Calculated properties

* Ga3AlP2As2 (space group P-4m2), Be dopant on an Al site, substitution level 1/4: DFT (r2SCAN) substitutional energy 1.39 eV
* kotoite-type Mn3B2O6, As dopant on an O site (site 2 of 2), substitution level 1/24: DFT (LDA) (remark: not the ground state; doubtful: it includes the strain energy of another functional's geometry) substitutional energy 6.14 eV